DFT (PBEsol) gives Al2ZnSnN4 (Pm) a mean distance from the Al site to its 4 nearest neighbours of 1.931 Å.

DFT-LDA predicts that hexagonal Ti2Sn (#194) (+3.6% shear strain between [1-100] and [0001]) (remark: doubtful: the average over energy may be far from the value at the Fermi level itself, and can even change the other way) has a density of states within about 0.2 eV of the Fermi level of 0.677 states/eV per atom.